Task: estimate the GAM result for Hf2ZrSiS8 (P-42m, No. 111).
Answer: atomic volume 19.7 Å³ per atom